HoErO2S (P3m1) was studied in r2SCAN (remark: 4f levels left out), where its energy above hull equals 0.0 meV/atom and its density equals 8.26 g/cm³.
Within r2SCAN, LaF3 (Pnma) is found to have an energy above hull of 12 meV/atom, a cohesive energy of 6.14 eV/atom and a density of 5.69 g/cm³. As measured, LaF3 (P-3c1) has a cohesive energy of 6.13 eV per atom (heats of formation) and a density of 5.9 g/cm³ (293 K).